According to r2SCAN+rVV10//rev-vdW-DF2, cyclo[C(CH2CH3)(SiH3)CHCHCHCH](ads) → cyclo[C(CH2CH3)(SiH2)CHCHCHCH](ads) + H(ads) on the mixed Ru/Si-terminated (110) surface of CsCl-structured RuSi (remark: the same calculation in rev-vdW-DF2 missed its lab check; it probably has a faster way to split) has an activation barrier relative to the adsorbed reactant of 0.32 eV and a TS energy vs. gas-phase reactant of -2.40 eV.

According to rev-vdW-DF2, the surface dissociation step CH3NC(CH3)NC* + * → CH2NC(CH3)NC* + H* on Co/Si-terminated CoSi(100) (remark: this method missed its lab check) has an activation barrier relative to the adsorbed reactant of 0.67 eV.

At the RPBE//rev-vdW-DF2 level, MoO(NH2)Cl3* → MoO(NH)Cl3* + H* on the Mo/N-terminated β-Mo2N(001) surface shows an activation barrier relative to the adsorbed reactant of 1.60 eV.

According to optB88-vdW//rev-vdW-DF2, the reaction RhO(Cp)* → Rh(Cp)* + O* on Rh(111) (remark: the same calculation in rev-vdW-DF2 missed its lab check) has an activation barrier relative to the adsorbed reactant of 0.14 eV.

At the optB88-vdW//rev-vdW-DF2 level, the reaction Ti(N(CH3)2)2Cl2* → Ti(N(CH3)2)2Cl* + Cl* on Al-terminated γ-TiAl(110) (remark: the same calculation in rev-vdW-DF2 missed its lab check) shows an activation barrier relative to the adsorbed reactant of 0.56 eV and a TS energy vs. gas-phase reactant of -1.84 eV.

At the rev-vdW-DF2 level, the reaction Ru(Me-amd)2(CO)* → Ru(Me-amd)(CO)* + Me-amd* on Ru(10-11) (Me-amd: N,N'-dimethylacetamidinate) (remark: this method missed its lab check) shows an activation barrier relative to the adsorbed reactant of 0.61 eV.

According to r2SCAN+rVV10//rev-vdW-DF2, dissociation of adsorbed RuH2 into RuH* and H* on Al-terminated RuAl(100) (remark: the same calculation in rev-vdW-DF2 missed its lab check) has an activation barrier relative to the adsorbed reactant of 1.10 eV.

At the optB88-vdW//rev-vdW-DF2 level, the SiHCl2(a) → SiHCl(a) + Cl(a) step on the C49-TiSi2(021) slab terminated by Si (bulk cell with a < c < b) (remark: the same calculation in rev-vdW-DF2 missed its lab check) shows an activation barrier relative to the adsorbed reactant of 0.65 eV.

At the RPBE//rev-vdW-DF2 level, WHO2Cl* → WO2Cl* + H* on W(110) (remark: the top lies below the separated reactants or products) shows an activation barrier relative to the adsorbed reactant of -0.10 eV.

According to r2SCAN+rVV10//rev-vdW-DF2, the reaction SiBr2N(CH3)2* → N(CH3)2* + SiBr2* on Si-terminated hexagonal MoSi2(10-11) (remark: the same calculation in rev-vdW-DF2 missed its lab check; the saddle has no imaginary mode on a rigid slab; the barrier may be too low, as DFT didn't follow the whole path) has an activation barrier relative to the adsorbed reactant of 0.49 eV.

At the r2SCAN+rVV10//rev-vdW-DF2 level, splitting of CH3CO* into co-products CH3* and CO* on the (111) face of molybdenum (remark: the same calculation in rev-vdW-DF2 missed its lab check) shows an activation barrier relative to the adsorbed reactant of 0.69 eV.

According to RPBE//rev-vdW-DF2, the dissociation of AlH(N(CH3)3)* into Al(N(CH3)3)* and H* on Al/Ni-terminated NiAl(110) has an activation barrier relative to the adsorbed reactant of 0.29 eV.

According to optB88-vdW//rev-vdW-DF2, the surface dissociation step SiHCl* + * → SiH* + Cl* on Ni/Si-terminated NiSi(111) (remark: the same calculation in rev-vdW-DF2 missed its lab check) has an activation barrier relative to the adsorbed reactant of 0.36 eV.

According to optB88-vdW//rev-vdW-DF2, splitting of SiH2CH3* into co-products CH3* and SiH2* on the (111) face of copper (remark: the same calculation in rev-vdW-DF2 missed its lab check) has an activation barrier relative to the adsorbed reactant of 1.35 eV.

According to r2SCAN+rVV10//rev-vdW-DF2, the reaction AlCpI* → AlI* + (Cp)* on Al-terminated Al3Ta(110) (remark: the same calculation in rev-vdW-DF2 missed its lab check) has an activation barrier relative to the adsorbed reactant of 0.76 eV.

According to RPBE//rev-vdW-DF2, the formation of ScCl2* and Cl* from ScCl3* on the Al/Sc-terminated Al3Sc(111) slab at an initial coverage of 10.3 Sc* per nm² (1.16 nm² cell) (remark: it may split as it lands) has an activation barrier relative to the adsorbed reactant of 0.60 eV.